{"compound": "FeCo3N", "space_group": "R-3m", "method": "PBEsol+DMFT", "largest long-lived d-shell local moment in the paramagnetic state [μ_B]": 2.864, "maximum equal-time d-shell moment [μ_B]": 2.979}
{"compound": "beta-V₂O₅", "space_group": "P2₁/m, No. 11", "system": "Pb_V (4-fold site), substituted fraction x = 1/8", "method": "r2SCAN+D3(BJ)", "substitution energy E_sub [eV]": 7.54}
{"compound": "CsRbFeH4", "space_group": "I-4m2", "method": "r2SCAN+rVV10", "remark": "doubtful: it includes the strain energy of another functional's geometry", "ΔE_f [eV/atom]": 0.05}
{"compound": "CdZn4SeTe4", "space_group": "Cm", "system": "neutral Cd-on-Te antisite (site 4 of 4), 30-atom cell, from the pure elements", "method": "PBEsol", "remark": "doubtful", "E_form [eV]": 3.17}